HSE06 run on BaSrAs2 in P-62m, no. 189, (11-20)-oriented surface, half a plane of Sr termination above 2 Sr, from the bulk band edges finished: conduction band minimum below the vacuum level = 1.88 eV
r2SCAN run on Sr2Cu3O4Cl2 in I4/mmm, no. 139, (1 0 3)-oriented surface, half a plane of Cu termination above O2Cl, from the bulk band edges finished: conduction band minimum below the vacuum level = 4.08 eV
r2SCAN run on TaNbO5 in P21/c, no. 14, (3 0 -2)-oriented surface, half a plane of O termination above half a plane of O and NbO, from the bulk band edges finished: conduction band minimum below the vacuum level = 5.19 eV
HSE06 run on brannerite-type MnV2O6 in C2/m, no. 12, (0 0 1)-oriented surface, O termination above V, from the bulk band edges finished: conduction band minimum below the vacuum level = 4.13 eV
r2SCAN+rVV10 run on C7H9Cl4Hg2NO in P-1, no. 2, (-1 1 1)-oriented surface, H termination above H and H, from the bulk band edges finished: conduction band minimum below the vacuum level = 3.64 eV
r2SCAN run on Cu3PSe4 in Pmn21, (110) surface, ending in CuSe over CuSe and Cu, from the bulk band edges finished: conduction band minimum below the vacuum level = 4.31 eV
HSE06 run on KLiYF5 in P21/c, no. 14, (0 1 0)-oriented surface, F termination above K, F, F and F, from the bulk band edges finished: conduction band minimum below the vacuum level = -0.16 eV
r2SCAN+rVV10 run on CsCl-type BaSe, (1 1 0)-oriented surface, BaSe termination above BaSe, from the bulk band edges finished: conduction band minimum below the vacuum level = 2.51 eV; vs measured: BaSe (cubic, Fm-3m): electron affinity = 0.95 eV (298 K)